Computed values

When RbTcF6 (Fm-3m) is calculated with PBEsol (remark: without LO-TO splitting), the highest zone-center phonon frequency is 660 cm-1.